{"formula": "the reaction CH3C(CH)CH2* → CH3C(CH)CH* + H* on Mo(321)", "xc": "rev-vdW-DF2", "remark": "not checked against measurements", "ΔE_rxn (species adsorbed separately) [eV]": -0.71}
{"formula": "CH2NH(ads) → CH2N(ads) + H(ads) on the Ru(0001) surface", "xc": "optB88-vdW//rev-vdW-DF2", "remark": "not checked against measurements", "ΔE_rxn (species adsorbed separately) [eV]": -0.59}